r2SCAN+rVV10 gives 1L-CaFI/1L-BiITe an interlayer binding energy of 9.94 meV/Å², a vertical distance between the layers of 3.82 Å and an interface dipole of -0.0751 eV. r2SCAN+rVV10 predicts that 1L-PtTe$_2$/1L-PtSeS (remark: unreliable, as it has next to no gap) has an interlayer binding energy of 15.3 meV/Å², a vertical distance between the layers of 3.45 Å and an interface dipole of -0.319 eV. r2SCAN+rVV10 predicts that 1L-CaFI/1L-arsenene has an interlayer binding energy of 9.94 meV/Å², a vertical distance between the layers of 3.81 Å and an interface dipole of -0.119 eV. r2SCAN+rVV10 predicts that 1L-MoTe$_2$/1L-Mo$_x$W$_{1-x}$Te$_2$ (x = 0.25) has an interlayer binding energy of 17.1 meV/Å², a vertical distance between the layers of 3.89 Å and an interface dipole of -0.0105 eV. r2SCAN+rVV10 predicts that 1L-WSSe/1L-PtSTe has an interlayer binding energy of 16.0 meV/Å², a vertical distance between the layers of 3.74 Å and an interface dipole of -0.00341 eV. r2SCAN+rVV10 predicts that 1L-Bi$_2$Te$_3$/1L-ZrNCl has an interlayer binding energy of 12.2 meV/Å², a vertical distance between the layers of 3.54 Å and an interface dipole of 0.0801 eV. r2SCAN+rVV10 gives 1L-MoSe$_2$/1L-GaTe an interlayer binding energy of 14.4 meV/Å², a vertical distance between the layers of 3.68 Å and an interface dipole of 0.0737 eV. r2SCAN+rVV10 predicts that 1L-MoSTe/1L-HfNI has an interlayer binding energy of 16.6 meV/Å², a vertical distance between the layers of 3.91 Å and an interface dipole of 0.0347 eV. r2SCAN+rVV10 gives 1L-ZrNBr/1L-SnS$_2$ an interlayer binding energy of 12.9 meV/Å², a vertical distance between the layers of 3.46 Å and an interface dipole of -0.0396 eV. r2SCAN+rVV10 gives 1L-HfSe$_2$/1L-Mo$_x$W$_{1-x}$Se$_2$ (x = 0.5) an interlayer binding energy of 15.7 meV/Å², a vertical distance between the layers of 3.48 Å and an interface dipole of 0.0556 eV. r2SCAN+rVV10 predicts that WSeTe on WSSe has an interlayer binding energy of 17.9 meV/Å², a vertical distance between the layers of 3.77 Å and an interface dipole of -0.0324 eV. r2SCAN+rVV10 gives 1L-MoSe$_2$/1L-Bi$_2$Se$_3$ an interlayer binding energy of 15.3 meV/Å², a vertical distance between the layers of 3.46 Å and an interface dipole of -0.0440 eV. r2SCAN+rVV10 gives YOI on WSe2 an interlayer binding energy of 13.4 meV/Å², a vertical distance between the layers of 3.75 Å and an interface dipole of -0.0607 eV. r2SCAN+rVV10 gives 1L-CF/1L-TiNBr an interlayer binding energy of 12.0 meV/Å², a vertical distance between the layers of 3.01 Å and an interface dipole of -0.0445 eV. r2SCAN+rVV10 gives 1L-In2Se3-tet/1L-MoTe$_2$ an interlayer binding energy of 14.3 meV/Å², a vertical distance between the layers of 3.69 Å and an interface dipole of 0.0475 eV. r2SCAN+rVV10 gives 1L-PtTeS/1L-WS$_2$ an interlayer binding energy of 16.3 meV/Å², a vertical distance between the layers of 3.36 Å and an interface dipole of 0.119 eV. r2SCAN+rVV10 gives 1L-SrFI/1L-HfSe$_3$ an interlayer binding energy of 11.7 meV/Å², a vertical distance between the layers of 3.72 Å and an interface dipole of -0.0237 eV. r2SCAN+rVV10 gives 1L-CaI$_2$/1L-GeS an interlayer binding energy of 11.3 meV/Å², a vertical distance between the layers of 3.56 Å and an interface dipole of -0.138 eV. r2SCAN+rVV10 gives 1L-BiTeI/1L-PbI$_2$ an interlayer binding energy of 8.90 meV/Å², a vertical distance between the layers of 3.75 Å and an interface dipole of 0.0263 eV. r2SCAN+rVV10 predicts that 1L-SrFI/1L-MgPSe$_3$ has an interlayer binding energy of 9.84 meV/Å², a vertical distance between the layers of 3.72 Å and an interface dipole of -0.0233 eV. r2SCAN+rVV10 predicts that 1L-WSSe/1L-ZnPS$_3$ has an interlayer binding energy of 15.9 meV/Å², a vertical distance between the layers of 3.55 Å and an interface dipole of 0.0470 eV. r2SCAN+rVV10 gives 1L-GeI$_2$/1L-GeS an interlayer binding energy of 13.8 meV/Å², a vertical distance between the layers of 3.50 Å and an interface dipole of -0.109 eV. r2SCAN+rVV10 predicts that 1L-WTe$_2$/1L-MoSTe has an interlayer binding energy of 17.6 meV/Å², a vertical distance between the layers of 3.95 Å and an interface dipole of 0.0261 eV. r2SCAN+rVV10 gives Sb2Te3 on InSe an interlayer binding energy of 13.3 meV/Å², a vertical distance between the layers of 3.52 Å and an interface dipole of -0.0860 eV.